{"compound": "O_i near the amorphous-Al2O3/β-Ga2O3(-201) heterointerface", "system": "3.1 Å into the amorphous Al2O3 from interface 1, bonded to 2 Al + 1 O at charge +2, bonded to 3 Al at charge -2", "method": "HSE06", "remark": "one site in one model", "net magnetic moment (spin only) in charge state -2 [μB]": 0.00, "length of the shortest bond formed by the O atom, with Al, charge state -2 [Å]": 1.842, "IAO atomic charge of O for the defect in charge state -2 [e]": -0.90}
{"compound": "aqueous conversion of [TaO(C7H4O3)(OH)2(H2O)]⁻ (octahedral, singlet, ligand bound by 1 carboxyl O and 1 phenolic O) to [Ta(C7H4O3)(OH)4]⁻ (octahedral, singlet, ligand bound by 1 carboxyl O and 1 phenolic O)", "system": "balanced by liquid water; ligand, in any protonation state: salicylate", "method": "ωB97M-V/SMD//B3LYP-D4 with 12 explicit outer waters and a learned potential's vibrations", "remark": "not checked against measurements; unsure by about 10 kJ/mol", "standard-state Gibbs free energy change (25 °C) [kJ/mol]": 5.0}
{"compound": "P_In near the interface of Al2O3 on InP(001) with In termination", "system": "0.4 Å into the InP from interface 1, the upper cation-terminated (001) face of InP against Al2O3, at a site bonded to 3 O + 2 P", "method": "r2SCAN", "remark": "one site in one model; includes a wider rearrangement of the stack; a charge may be bound only by the small cell; the same calculation in HSE06 missed its lab check", "defect effective U parameter centered on charge state +1 [eV]": -0.56}
{"compound": "zinc at a Σ = 7 (111) twist boundary in an fcc copper bicrystal", "system": "one solute atom per 1.16 nm²", "method": "PBEsol", "remark": "the same calculation in r2SCAN missed its lab check", "ΔE_seg for the most stable segregation site, bulk Cu substitutional reference (negative = attractive) [eV]": -0.07}
{"compound": "InP", "space_group": "F-43m", "system": "Li in an interstitial site at the In core of the perfect 60° dislocation, Burgers vector 1/2⟨110⟩, line along ⟨110⟩, glide plane (111), core structure: glide set, with a 5/7 ring and a single period, one defect per 16.7 Å of line", "method": "HSE06 on r2SCAN geometries", "remark": "the same calculation in r2SCAN missed its lab check in Si; includes the potential of a charged line, which depends on the cell", "dislocation binding energy for a Fermi level 0.24 eV above the valence band maximum, positive if attractive [eV]": -0.01, "dislocation binding energy for a Fermi level 1.2 eV above the valence band maximum, positive if attractive [eV]": -0.01}
{"compound": "the aqueous reaction H2O2 + Hf(OH)3(OHfF2(OH)) → HfF2(OH)(OOH) + Hf(OH)4", "system": "undissociated molecules at 1 mol/L in pure water, no explicit solvent", "method": "PBE0-D3(BJ)/SMD//B3LYP-D4", "remark": "checked against only a few measurements", "free-energy change ΔG from reactants to products at 25 °C [kJ/mol]": 12.2}
{"compound": "aqueous redox couple [PtCl2(OH)4]²⁻/[PtCl2(OH)2]²⁻, written as [PtCl2(OH)4]²⁻ + 2 H⁺ + 2 e⁻ ⇌ [PtCl2(OH)2]²⁻ + 2 H2O", "method": "ωB97M-V/SMD//B3LYP-D4 with 12 explicit outer waters plus a DLPNO-CCSD(T) correction found without them", "remark": "the method's mean absolute error on like measurements is 0.08 V", "standard electrode potential relative to the standard hydrogen electrode (SHE) [V]": 0.97}
{"compound": "Ni(dmap)2 adsorbed on Al/Ni-terminated NiAl(110) precovered with 1.8 CH3CH(CH2)CH3 per nm²", "system": "1.64 nm² cell, dmap: 1-dimethylamino-2-propoxide", "method": "rev-vdW-DF2", "remark": "this method missed its lab check on clean surfaces", "surface binding energy of the adsorbate, Eb (negative if bound) [eV]": -2.13, "weakening of adsorption relative to the clean surface (positive if weaker) [eV]": -0.10}
{"compound": "β-ZrF4(100) slab", "system": "ligand transfer F* + GaCl3 → Cl* + GaFCl2, which hands Cl to a top Zr atom (originally bonded to 6 F), 1.54 nm² cell", "method": "r2SCAN+rVV10", "new Cl–Zr bond length in the product [Å]": 2.32}
{"compound": "GaF3(01-12) with one added GaF3 unit", "system": "reaction GaI* + F* + SiI4(g) → GaI2* + SiFI3(g) at the added Ga atom (originally bonded to 6 F), 2.01 nm² cell", "method": "ωB97M-V//r2SCAN+rVV10", "remark": "not checked against measurements", "ligand uptake energy (negative = exothermic) [eV]": -0.92}
{"compound": "monoclinic ZrO2", "space_group": "P21/c", "system": "Se on O's site, charge +1, spin 1/2, on the O site with 3 Zr at a mean 2.09 Å, about C1 symmetry", "method": "r2SCAN on HSE06 geometries", "remark": "this charge is never the stable one", "total spin-up minus spin-down population of the O atoms [electrons]": 0.44, "total spin-up minus spin-down population of the Se atoms [electrons]": 0.51, "total spin-up minus spin-down population of the Zr atoms [electrons]": 0.05}
{"compound": "the reaction SiH3N(CH3)2* → SiH2N(CH3)2* + H* on Si-terminated NbSi2(10-12) precovered with 3.9 CH3O per nm²", "system": "1.53 nm² cell", "method": "optB88-vdW//rev-vdW-DF2", "remark": "the same calculation in rev-vdW-DF2 missed its lab check on clean surfaces' barriers; an adsorbed state may be short-lived; the layer rearranges into a higher form than its reference, and a lower one may exist", "forward activation barrier from the adsorbed reactant [eV]": 0.23}